Computed values

With TASK, we obtain for Zn$_{4}$SeTe$_{3}$ (R3m) an average electron effective mass of 0.19 m0.